copper vacancy on the (331) face of fcc copper, unreconstructed surface, larger 180-site supercell
functional: PBEsol
remark: not checked against measurements
formation energy referenced to the bulk: 0.36 eV

AlH(CH3)2F on Al-terminated γ-TiAl(110)
functional: rev-vdW-DF2
remark: this method missed its lab check; some starts fell apart, so it may be short-lived
formation energy relative to Al(s), CH4(g), HF(g) and H2(g): -1.53 eV

interstitial H near the interface of pseudomorphic Si0.75Ge0.25 on Si(001), 1.3 Å into the Si0.75Ge0.25 from interface 1, bonded to 2 Si at charge +1, bonded to 1 Si at charge -1, Fermi level at the VBM of Si0.75Ge0.25, against H2 molecules
functional: r2SCAN
remark: one site in one model; not checked against measurements
formation energy (q = 0): 1.70 eV
formation energy (q = -1): 1.91 eV

Mo(CH3C(CH2)(CH3)N)((CH3)3CN)(N(CH3)2)2 adsorbed on Mo(111)
functional: rev-vdW-DF2
remark: this method missed its lab check
formation energy relative to Mo(s), CH4(g), NH3(g) and H2(g): 6.04 eV

interstitial fluorine in amorphous indium zinc oxide (In:Zn = 5:1), fluoride site at q = -1, F–In bond lengths 2.11 and 2.12 Å, Fermi level at the CBM, referenced to ½F2
functional: HISS
remark: a learned potential made the glass; not checked against measurements; one site in one model
defect formation energy, q = -1: -3.67 eV

oxygen vacancy in amorphous In–Ga–Zn–O (In:Ga:Zn = 4:1:1), averaged over sites, Fermi level at E_C, chemical potential from ½O2
functional: HSE06 (relaxed in HSE06)
remark: a learned potential made the glass; not checked against measurements
defect formation energy, q = +2: 2.70 eV

SiI2N(C(CH3)(NCH(CH3)2))(CH(CH3)2) adsorbed on Ni-terminated δ-Ni2Si(100) (axes b < a < c)
functional: RPBE//rev-vdW-DF2
remark: the same calculation in rev-vdW-DF2 missed its lab check
E_form relative to CH4, NH3, SiH4, HI and H2 gases: 6.68 eV

interstitial H near the interface of SiO2 on the polar faces of 4H-SiC, 1.1 Å into the amorphous SiO2 from interface 2, the C face, (000-1), of 4H-SiC against SiO2, bonded to 1 O at charge +1, bonded to 1 O at charge -1, Fermi level at the VBM of 4H-SiC, against H2 molecules
functional: r2SCAN
remark: one site in one model; probably a metastable form; the H stays a proton, with its electrons on the stack's own atoms; its depth differs with its charge; not checked against measurements
formation energy (q = -1): 0.27 eV

Si2/Ir(211)
functional: rev-vdW-DF2
remark: this method missed its lab check; some starts fell apart, so it may be short-lived
formation energy relative to SiH4(g) and H2(g): -3.55 eV

one Cl atom replacing one O atom in amorphous In-Ga oxide (In:Ga atomic ratio 3:1), O site, d(O–Ga) = 1.81, 1.99 Å and d(O–In) = 2.10 Å in the pristine structure, E_F = E_CBM, chemical potentials from ½Cl2 and ½O2
functional: HSE06 (relaxed in HSE06)
remark: a learned potential made the glass; not checked against measurements; one site in one model
defect formation energy, q = +1: 2.27 eV

SiCl3(ads) on TiSi2(111) (C54 phase, Si termination) with a precoverage of 8.8 Si/nm², slab cell with a surface area of 1.36 nm²
functional: r2SCAN+rVV10//rev-vdW-DF2
remark: the same calculation in rev-vdW-DF2 missed its lab check on clean surfaces
formation energy E_f with respect to gaseous HCl, SiH4 and H2: -3.33 eV
change in adsorption energy relative to the clean surface (positive = weaker binding): -0.07 eV

SiCl2OC(CH3)(CHC(CH3)(O)) adsorbed on Si-terminated MnP-type RhSi(011) (axes b < a < c)
functional: optB88-vdW//rev-vdW-DF2
remark: the same calculation in rev-vdW-DF2 missed its lab check; some starts fell apart, so it may be short-lived
E_form relative to CH4, H2O, SiH4, HCl and H2 gases: 0.14 eV

O-site F dopant in amorphous InGaZnO (In/Ga/Zn = 4/2/3), O site, original bond lengths Ga–O 1.82 Å, Zn–O 1.97 and 2.02 Å, In–O 2.26 Å, E_F at the CBM, referenced to ½F2 and ½O2
functional: DD-PBE0
remark: a learned potential made the glass; not checked against measurements; one site in one model
defect formation energy, q = +1: -0.47 eV
defect formation energy, q = -1: 0.65 eV

Ga_Al near the a-Al2O3/a-InGaZn4O7 interface, 0.9 Å into the amorphous Al2O3 from interface 1, at a site bonded to 4 O, Fermi level at the VBM of amorphous InGaZn4O7, against α-Ga and fcc Al
functional: r2SCAN
remark: one site in one model; not checked against measurements
formation energy (q = 0): 2.94 eV

interstitial Cl in amorphous InGaZnO4 (cooling rate of 270 × 10¹² K/s), site where the -1 charge state is a chloride anion, Cl coordinated to three Zn atoms at 2.27, 2.31 and 2.80 Å, E_F at the conduction band edge, with respect to 1/2 Cl2
functional: DD-PBE0
remark: a learned potential made the glass; not checked against measurements; one site in one model
defect formation energy, q = -1: -1.40 eV

O-site N dopant in amorphous InGaZnO (In/Ga/Zn = 2/3/1), O site, d(O–Ga) = 1.86, 2.06 Å and d(O–In) = 2.20, 2.23 Å in the defect-free cell, E_F = E_CBM, chemical potentials from ½N2 and ½O2
functional: DD-PBE0
remark: a learned potential made the glass; not checked against measurements, and a related check on crystals missed; one site in one model
defect formation energy, q = +1: 6.25 eV
defect formation energy, q = -1: 2.97 eV

acac adsorbed on Pt(111), acac: acetylacetonate
functional: r2SCAN+rVV10//rev-vdW-DF2
remark: the same calculation in rev-vdW-DF2 missed its lab check
formation energy E_f with respect to gaseous CH4, H2O and H2: 5.15 eV

AlH(CH3)2Cl on the Al-terminated (110) surface of Al3Ta
functional: RPBE//rev-vdW-DF2
remark: the same calculation in rev-vdW-DF2 missed its lab check
formation energy relative to Al(s), CH4(g), HCl(g) and H2(g): -0.53 eV

interstitial chlorine in amorphous indium zinc oxide (In:Zn = 2:1), where at net charge -1 it sits as a chloride ion forming a 2.61 Å Cl–Zn bond plus 2.69 Å and 2.91 Å Cl–In bonds, electron chemical potential at the CBM, referred to (1/2)Cl2
functional: DD-PBE0
remark: a learned potential made the glass; not checked against measurements; one site in one model
defect formation energy, q = -1: -0.87 eV

surface-bound MoO2NBr on (001)-oriented, Mo/N-terminated beta-phase Mo2N
functional: rev-vdW-DF2
remark: this method missed its lab check
E_f [Mo(s)/HBr(g)/NH3(g)/H2O(g)/H2(g) references]: -3.92 eV

O-site N dopant in amorphous InGaZnO (In/Ga/Zn = 1/4/1), at an O site with original Ga–O bond lengths of 1.81, 1.93 and 1.94 Å, E_F at the CBM, referenced to ½N2 and ½O2
functional: DD-PBE0
remark: a learned potential made the glass; not checked against measurements, and a related check on crystals missed; one site in one model
defect formation energy, q = +1: 6.26 eV

CH2CHCCH2/Rh(111)
functional: r2SCAN+rVV10//rev-vdW-DF2
remark: the same calculation in rev-vdW-DF2 missed its lab check; the slab's lower magnetic state isn't used
formation energy relative to CH4(g) and H2(g): 3.19 eV

O-vacancy defect near the interface of an amorphous SiO2 film on amorphous InGaZnO4 (model #2), distance to interface 1 = 2.3 Å, in a-InGaZnO4, neighbors 1 × Ga, 1 × In, 1 × Zn, E_F − E_VBM(a-InGaZnO4) = 0, μ from the O2 molecule
functional: r2SCAN
remark: one site in one model; includes a wider rearrangement of the stack; not checked against measurements
formation energy (q = 0): 4.24 eV

Co(cyclo[CCHCHCHCH]) adsorbed on Si-terminated CoSi2(111) precovered with 2.0 Co(Cp) per nm², slab cell with a surface area of 1.49 nm²
functional: RPBE//rev-vdW-DF2
remark: the same calculation in rev-vdW-DF2 missed its lab check on clean surfaces
formation energy E_f with respect to solid cobalt and gaseous CH4 and H2: 6.76 eV